First-principles data

PtPdSi (Pnma) / PET-OMAD-S (machine-learned potential) / cell volume per atom: 14.2 Å³/atom